[r²SCAN+rVV10] orthorhombic La4As3Se [Pmmm, No. 47]: absorption cross section per unit volume of a small sphere in water from 400 to 700 nm = 9.8 μm²/μm³, absorption cross section per unit volume of a small sphere in water from 700 to 1350 nm = 6.6 μm²/μm³
[r2SCAN meta-GGA] tetragonal Ba2IrPt3Sb4 [P-4m2, No. 115]: absorption cross section per unit volume of a small sphere in water from 400 to 700 nm = 23 μm²/μm³, absorption cross section per unit volume of a small sphere in water from 700 to 1350 nm = 6.8 μm²/μm³